Q: What does HSE06 hybrid DFT give for SrK2I4 (C2/m) (remark: doubtful: it includes the strain energy of another functional's geometry)?
A: The formation energy per atom is -1.79 eV atom⁻¹.

Task: estimate the SevenNet-l3i5 (machine-learned potential) result for V4GeTe8 (F-43m).
Answer: volume 26.9 Å³/atom

Q: What does rSCAN give for AgHfGe (P-6m2)?
A: The calculated energy gap is 0.00 eV.

Task: estimate the r2SCAN meta-GGA result for Sc2InAlN4 (P2/m).
Answer: unit-cell parameter a 5.382 Å, unit cell dimension b 3.169 Å, c lattice constant 5.487 Å, density ρ 5.418 g cm⁻³, average nearest-neighbor distance ⟨d_NN⟩ 2.185 Å and lattice angle β of the conventional cell 109.5 degrees

Q: What does DFT (PBEsol) give for GaZn2Au (P4/mmm)?
A: The density of states N(E) averaged over approximately E_F ± 0.2 eV is 0.278 states/eV per atom, the polarization-averaged intraband plasma energy is 7.824 eV, the Drude ħω_p (ab-plane component) is 8.089 eV, the intraband plasma energy for polarisation parallel to the c axis is 7.265 eV, the directionally averaged resistivity–mean free path product is 9.700 10⁻¹⁶ Ω m² and the ab-plane ρ × λ is 9.000 10⁻¹⁶ Ω m².

Q: What does DFT (PBEsol) give for ZnMg3O4 (Pmmm) (ε_biax = +2.4% in the (001) plane, all other strains zero)?
A: The strain energy is 12.64 meV per atom and the mean in-plane stress (negative in compression) is 8.877 GPa.

Q: What does DFT (PBEsol) give for rock-salt TiN (Fm-3m) (+1.5% biaxial strain in the (001) plane, other dimensions held)?
A: The ab-plane ρ × λ is 6.130 10⁻¹⁶ Ω m², the ρλ along the c-axis is 5.981 10⁻¹⁶ Ω m², the strain energy is 9.717 meV per atom and the mean in-plane stress (negative in compression) is 10.62 GPa.

Q: What does DFT-LDA give for TiWS2Te2 (P-6m2)?
A: The magnetization M is 0.00 μB per atom.

Q: What does PBEsol+DMFT give for Cu2NiMn (I4/mmm)?
A: The largest local d moment surviving at long times in the paramagnet is 3.573 μB and the max. d-shell μ_inst is 3.710 μB.

Q: What does MGGAC give for Hg2CdMgTe4 (Cm)?
A: The m_h* (harmonic average over directions) is 0.241 m_e.

Q: What does SevenNet-l3i5 (machine-learned potential) give for Co2RhNb (P4/mmm) (remark: without LO-TO splitting)?
A: The top zone-centre optical mode is 226 cm^-1.

Q: What does rSCAN give for CdMg3S4 (P-43m)?
A: The volume is 23.2 Å³/atom.

Q: What does HSE06+D3(BJ) give for Sn3NbS8 (P-3m1) (pressurized to 2 GPa) (remark: without LO-TO splitting)?
A: The top zone-centre optical mode is 365 cm^-1.

Task: estimate the r²SCAN+D3(BJ)-ATM result for HgZn3Ca4As4 (P1).
Answer: formation energy per atom -0.89 eV atom⁻¹

Task: estimate the HSE06 hybrid DFT result for SnSi3 (Cm) (+3% biaxial strain in the (001) plane, other dimensions held) (remark: without LO-TO splitting).
Answer: top zone-centre optical mode 463 cm^-1

Q: What does rVV10 give for V2S (P4/nmm)?
A: The density of states N(E) averaged over approximately E_F ± 0.2 eV is 0.836 states/eV per atom.